Calculated properties

[HSE06 on r2SCAN geometries] a-InGaZnO₄ at a low density of 5.24 g/cm³, O atom (bonded to 1 In, 1 Ga and 1 Zn; 3.10 Å from the defect) at an O vacancy (charge 0; the missing O was bonded to 2 In and 1 Ga; nearest metals In at 2.4 Å, In at 2.5 Å, Ga at 3.1 Å, Ga at 3.4 Å and In at 3.5 Å) (remark: such values missed their lab check; a learned potential made the glass): ¹⁷O quadrupolar coupling constant C_Q = 5.52 MHz